Crystal	Symmetry	Case	Method	100 × F_cubic/F_harmonic at classical thermal displacements	Four-phonon percentage of the total scattering rate of heat-carrying phonons	Percentage of κ_lat carried by phonon coherences
Ac2Zr2O7	Fd-3m	at 300 K	r2SCAN	14	13	19
rhombohedral lanthanum aluminate	No. 167	temperature: 600 K	r2SCAN	16	16	18
Cu2HgSnTe2S2	C2	at 300 K	r2SCAN+rVV10	24	26	4
CuInGeSe4	No. 82	temperature: 300 K	r2SCAN+rVV10	20	14	1
Ba3CeZrS6 (barium cerium zirconium sulfide)	No. 167	temperature: 300 K	r2SCAN+rVV10	17	5	9
In2SiO5	No. 58	temperature: 300 K	r2SCAN	15	7	4
lead dioxide	No. 12	temperature: 300 K	r2SCAN	17	8	3
Sr2CaTe3 (strontium calcium telluride)	No. 164	temperature: 300 K	r2SCAN+rVV10	20	12	2
Sm3(BO3)S3	No. 2	temperature: 600 K	r2SCAN	20	14	21
zinc-blende InSb	F-43m	at 300 K	r2SCAN+rVV10	20	25	1
V-Sn compound V3Sn	No. 223	temperature: 300 K	r2SCAN	14	4	2
Ta-Mn-Ir-Al compound TaMnIrAl	No. 216	temperature: 600 K	r2SCAN	14	6	1
Ba4Ir3NbO12 (barium iridium niobium oxide)	No. 166	temperature: 600 K	r2SCAN	21	14	21
L12 TiPd3	-	temperature: 300 K	r2SCAN	17	9	3
Ca2ZnSbAs	P21/m	at 300 K	r2SCAN+rVV10	21	8	6
CuCrHfS4 (copper chromium hafnium sulfide)	No. 74	temperature: 300 K	r2SCAN	19	9	3
CaMg2WN4 (calcium magnesium tungsten nitride)	No. 31	temperature: 600 K	r2SCAN	21	7	5
orthorhombic perovskite neodymium scandate	-	temperature: 600 K	r2SCAN	20	16	22
Mg3WN3 (magnesium tungsten nitride)	No. 63	temperature: 300 K	r2SCAN	16	5	3
GdRuO4 (gadolinium ruthenium oxide)	No. 2	temperature: 300 K	r2SCAN	15	8	13
HgZnSe2	Pmn21	at 300 K	r2SCAN+rVV10	24	36	11
Hg3Se2Cl2	No. 199	temperature: 300 K	r2SCAN+rVV10	22	29	20
AlB2-type TaB2	P6/mmm	at 600 K	r2SCAN	19	13	1
K2HfF6	C2/c	at 300 K	r2SCAN	18	19	33